DFT results

InGaZnO4 in a low-density amorphous state at 5.24 g/cm³, O atom (bonded to 2 Ga and 1 Zn; 2.56 Å from the defect) at interstitial H (charge -1; as H on metal; nearest metals Ga at 1.5 Å, Ga at 2.8 Å, Zn at 3.0 Å, Ga at 3.1 Å and Zn at 3.7 Å)
functional: r2SCAN
remark: such values missed their lab check; a learned potential made the glass; usually not the lowest form at this charge
¹⁷O NMR quadrupolar coupling parameter C_Q: 4.93 MHz
ηQ: 0.53